Computed values

formula, space group, system, functional, remark, result
bixbyite In2O3, Ia-3, "Zn on In's site next to interstitial F, charge -1, spin 1/2, on the In site with 6 O at a mean 2.18 Å, about C1 symmetry, nucleus: In with 1 F at 2.15 Å and 6 O at 2.15 to 2.28 Å, 2.2 Å from the atom with the most spin", PBEsol on HSE06 geometries, -, e²Qq/h of ¹¹⁵In -95.8 MHz; N↑ − N↓ in the atom's Voronoi cell -0.002 electrons
"(10-10)-cut slab of B4 (wurtzite, P63mc) AlN with 6 cationic layers and vacuum on both sides", -, "3×2 lateral cell (92 Å²), no adsorbates, 1 substitutional Lu at Al sites, dopants in the subsurface cation layer", r2SCAN on r2SCAN+rVV10 geometries, the same calculation in r2SCAN+rVV10 missed its lab check, "ΔE_seg(Lu) relative to the middle of the film, < 0 if favorable -0.263 eV per Lu"
oxygen vacancy close to the interface between amorphous SiO2 and (-201) β-Ga2O3, -, "1.7 Å into β-Ga2O3 from interface 2, site bonded to 3 Ga", DFT-HSE06, one site in one model; a nearby site is lower; a lower state of another sort isn't counted; not converged with the cell's size; this method missed its lab check; includes rebonding, "1D configuration coordinate offset ΔQ, charge states +2/0 12.3 amu^½ Å"
hydrogen-terminated Ge(110) surface, -, "reaction Si2Cl6(g) + H* → SiCl3* + SiHCl3(g) (exchange with a surface group; the two bonds swap partners) at a surface Ge atom, 1.36 nm² surface cell", transition-state theory on HSE06-D3(BJ)//r2SCAN+rVV10 with a ωB97M-V cluster correction, not checked against measurements, "log10 of the gas-surface reaction rate in s⁻¹ per free site at a reactant gas pressure of 1 Torr and 300 °C -18.3; log10 of the gas-surface reaction rate in s⁻¹ per free site at a reactant gas pressure of 1 Torr and 400 °C -15.5; log10 of the gas-surface reaction rate in s⁻¹ per free site at a reactant gas pressure of 1 Torr and 500 °C -13.4; base-10 logarithm of the rate constant (s⁻¹) at 300 °C, with the adsorbed state as the initial state -9.9; base-10 logarithm of the rate constant (s⁻¹) at 400 °C, with the adsorbed state as the initial state -6.6; base-10 logarithm of the rate constant (s⁻¹) at 500 °C, with the adsorbed state as the initial state -4.2"
"bare cubic TaN(100), distorted", -, "Si atom (bonded to 4 O, and to N of the surface) of intact adsorbed Si(OEt)4, coverage 0.65 per nm²", r2SCAN ΔSCF on r2SCAN+rVV10 geometries, "not checked against measurements; the thin slab distorts; the surface is metastable, as it has a lower form; the slab is probably too thin, so it may be 0.4 eV off", "initial-state part of the Si 2p3/2 shift (relative to Si bonded to 4 O in gaseous Si(OEt)4, after adding the adsorbate-free surface's work function) 1.52 eV"
C, No. 227, "substitutional Al on the C site at the 90° Shockley partial dislocation, Burgers vector 1/6⟨112⟩, line along ⟨110⟩, glide plane (111), core structure: glide set, with the double-period reconstruction, one defect per 10.1 Å of line", HSE06 on r2SCAN geometries, not checked against measurements, "most stable charge state at the dislocation core with the Fermi level at mid-gap -1 e; thermodynamically stable defect charge state in bulk, midgap Fermi level -1 e; charge transition level ε(0/-1) at the dislocation core, relative to the bulk VBM 1.04 eV; Fermi level above the bulk VBM at which the defect in the bulk changes between charge states +1 and 0 0.08 eV; Fermi level above the bulk VBM at which the defect in the bulk changes between charge states 0 and -1 0.92 eV"
TS-1 of the aqueous oxidation of the Si–Ge bond of Si(GeH3)(OH)2–GeH3 (cluster representing SiGe) by HO2⁻, -, "6 further explicit waters, etchant at 1 mol/L, multistep oxidation; at this point: Si-O forms", B3LYP-D4/C-PCM, -, length of the Si–Ge bond to the leaving group 2.394 Å; unsigned wavenumber of the imaginary mode 117 cm-1; internuclear distance of the nascent Si–O bond 2.302 Å; angle between the incoming and leaving groups at the reaction center 78 °
single adsorbed gold atom on (110)-oriented copper strained 3% in biaxial tension, -, -, transition-state theory on RPBE with r2SCAN+rVV10's prefactor, not checked against measurements, per-path rate constant for hopping in the lowest-barrier direction at 25 °C 8.9e+06 s⁻¹; per-path rate constant for hopping in the lowest-barrier direction at 100 °C 9.9e+07 s⁻¹; per-path rate constant for hopping in the lowest-barrier direction at 250 °C 1.5e+09 s⁻¹; per-path rate constant for hopping in the lowest-barrier direction at 400 °C 7e+09 s⁻¹
gaseous NiBr2, -, name: nickel dibromide, binary-encounter-Bethe (BEB) theory on G0W0 levels//ωB97X-D3(BJ), not checked against measurements, total electron ionization cross section at 12 eV 0.374 Å²; total electron ionization cross section at 15 eV 2.21 Å²; total electron ionization cross section at 20 eV 4.91 Å²; total electron ionization cross section at 30 eV 8.22 Å²; total electron ionization cross section at 50 eV 10.7 Å²; total electron ionization cross section at 70 eV 11.2 Å²
the second intermediate in the aqueous cleavage of the Si-O bond of Si(CH3)2(OH)-OH (a cluster model of a low-k organosilicate) by water, -, "3 further explicit waters, in pure water, associative path; at this point: adduct", B3LYP-D4/C-PCM, -, length of the Si–O bond to the leaving group 1.771 Å
ordinary-density a-SiO2 constructed with a bond-switching algorithm, -, "one HF molecule, at one cell's bottleneck, in a ring of 8 Si and 8 O atoms, centred 1.98 Å from the nearest atom of the undisturbed glass, closest contact H to O 1.60 Å, at the transition state", r2SCAN+rVV10, the glass is a bond-switching model, "highest harmonic eigenfrequency of the guest with the glass immobilised 3550 cm-1; 2nd largest harmonic wavenumber of the guest species with the host immobilized 800 cm-1; 3rd highest harmonic vibrational wavenumber of the guest in the rigid glass 630 cm-1; ω_harm of the guest (4th highest mode, fixed host) 280 cm-1; ω_harm of the guest (5th highest mode, fixed host) 130 cm-1"
zinc replacing one molybdenum atom 4.6 Å below the tetragonal MoSi2(110) surface terminated by molybdenum and silicon, -, -, rev-vdW-DF2, -, perpendicular height of zinc measured from the outermost atoms of the clean surface -4.36 Å; Zn displacement from the ideal lattice site 0.20 Å; Zn–Si nearest-neighbour distance 2.62 Å; Zn–Mo nearest-neighbour distance 3.06 Å; Bader effective charge of Zn 0.23 e; maximal displacement magnitude among host atoms 0.17 Å